DFT results

formula & symmetry & case & method & remark & result \\
\hline
Mn-Ni compound MnNi15 & Pm-3m & in the MnFe15 lattice & r2SCAN & doubtful: a control may not isolate what it is meant to, or may not be quite as described & magnetic moment per atom 0.85 μB per atom \\
MgAlInS2Te2 & C2 & - & r2SCAN & - & Mg-site bond length averaged over the 4 nearest neighbours 2.644 Å \\
Sr2Mg2ZnAu3In4 & Cm & - & SevenNet-l3i5 (machine-learned potential) & without LO-TO splitting & highest phonon wavenumber at q = 0 (without LO–TO splitting) 192 cm^-1 \\
OsCuC5N6O & I4mm & - & PET-OMat-S (machine-learned potential) & without LO-TO splitting & highest phonon wavenumber at q = 0 (without LO–TO splitting) 2257 cm^-1 \\
titanium thallium nitride Ti2TlN & R3m & - & MACE-MPA-0 (machine-learned potential) & - & bulk modulus 143 GPa \\
ordered Sc0.875Al0.125N & Imm2 & under 8 GPa pressure & mBJ & - & effective mass of electrons 0.56 m₀ \\
W-Mo-Ru-Ni compound WMoRuNi & Pmm2 & -0.8% [010] uniaxial strain & PBEsol & - & density of states N(E) averaged over approximately EF ± 0.2 eV 0.937 states/eV per atom; Fermi velocity averaged over the Fermi surface 3.453 10⁵ m/s; E(ε) − E(0) 1.054 meV per atom; σ (uniaxial, tension positive) -3.025 GPa \\
Ag2MnSeO6 & R3 & - & PBEsol+DMFT & - & maximum long-time d-shell magnetic moment in the paramagnetic phase 2.945 Bohr magnetons; instantaneous d-shell moment (maximum over sites) 3.143 Bohr magnetons \\